DFT results

Q: What does HISS give for an N dangling bond (backed by two Si) near the interface of SiO2 on Si3N4 (model 2) (2.9 Å into the amorphous Si3N4 from interface 2) (remark: one site in one model; the same calculation in HSE06 missed its lab check)?
A: The transition level above valence band of amorphous Si3N4 (0/-1) is 1.67 eV.

Task: estimate the r2SCAN ΔSCF on r2SCAN+rVV10 geometries result for an O atom (in OH; bonded to H, and to 2 Hf of the surface) of reacted H2O (split into OH (on Hf) and H (on N)) on aminated m-HfO2(001) (3.8 μ-NH2 nm⁻², 3.8 μ-OH nm⁻²) (surface coverage 0.95 nm⁻²) (remark: not checked against measurements; the surface is metastable, as it has a lower form; other products may be lower).
Answer: core-level O 1s binding-energy shift (relative to O bonded to 2 H in gaseous H2O) -4.00 eV, initial-state part of the O 1s shift (relative to O bonded to 2 H in gaseous H2O) -0.79 eV and final-state (screening) part of the O 1s shift (relative to O bonded to 2 H in gaseous H2O) -3.21 eV

Q: What does ωB97M-V/SMD//B3LYP-D4 give for Si–N bond scission in aqueous SiF3-NHSi(CH3)3, a molecular model of SiCN, by H2O with the aid of H3PO4 (with 3 extra explicit water molecules and 1 M etchant, via an associative route) (remark: this method missed its lab check)?
A: The electronic energy of the reactant complex relative to the separated reactants is -34.8 kJ/mol, the electronic energy of the first transition state relative to the separated reactants (Si-O forms) is -29.9 kJ/mol, the electronic energy of the first intermediate relative to the separated reactants (adduct) is -40.9 kJ/mol, the electronic energy of the second transition state relative to the separated reactants (H transfer) is -43.8 kJ/mol, the electronic energy of the second intermediate relative to the separated reactants (adduct) is -91.0 kJ/mol and the electronic energy of the third transition state relative to the separated reactants (Si-O forms) is -75.3 kJ/mol.

Task: estimate the LAK on r2SCAN geometries result for an In atom (bonded to 6 O; 2.67 Å from the defect) at interstitial H (charge +1; as a hydroxyl; nearest metals Zn at 2.4 Å, Ga at 2.6 Å, In at 2.7 Å, Ga at 2.9 Å and Ga at 3.3 Å) in amorphous In-Ga-Zn-O (In:Ga:Zn = 1:4:1) (remark: such values missed their lab check, which had only other elements; a learned potential made the glass).
Answer: quadrupole coupling C_Q of ¹¹⁵In -65 MHz

Task: estimate the DD-RSH-CAM result for gold on the scandium site in ordered Sc0.125Al0.875N [No. 8] (alloy with ordered site occupancies).
Answer: zero phonon line (electron capture at charge 0) 3.25 eV, relaxation energy (electron capture at charge 0) 0.56 eV, mean phonon energy (electron capture at charge 0) 83 meV, classical barrier to nonradiative capture (electron capture at charge 0) 3.18 eV, emission peak if radiative (electron capture at charge 0) 2.68 eV and emission width at 300 K (electron capture at charge 0) 0.53 eV

Task: estimate the r2SCAN+rVV10 result for hexagonal La2O3(0001) with 7.5 HCl nm⁻² adsorbed on the initially clean surface (surface area of 1.20 nm² per cell) (remark: a rebuilt layer, which a real surface needn't reach; from a provisional projection).
Answer: mean ICOHP of the intact back bonds to La before the modification (lifted surface O bonded to 1 H of the added atoms) -4.56 eV and mean ICOHP of the intact back bonds to La after the modification (lifted surface O bonded to 1 H of the added atoms) -2.78 eV

Q: What does PBEsol on HSE06 geometries give for the vacancy–zirconium complex (V(Al)–Zr(Al)) in wurtzite AlN [No. 186] (charge +1, spin 3/2, about Cs symmetry, nucleus: Al with 4 N at 1.85 to 1.89 Å, 3.83 Å from the atom with the most spin, mean of 2 alike) (remark: the ground state is unsure)?
A: The quadrupole coupling eQVzz/h of ²⁷Al is -5.71 MHz and the net spin on the atom (in its Voronoi cell) is 0.002 electrons.

Q: What does rev-vdW-DF2 give for Ti at the coincidence interface of Rh(111) with two sheets of graphene (0.81 nm² per solute atom, 13:16 coincidence of surface unit cells, 13.9° in-plane rotation, strain in graphene of -1.6% and -1.6%) (remark: the same calculation in r2SCAN missed its lab check; an idealized interface, with no sites tried inside the graphene)?
A: The Rice-Wang change in the work of separation per solute atom (negative if embrittling) (solute on the Rh fracture surface) is 0.01 eV.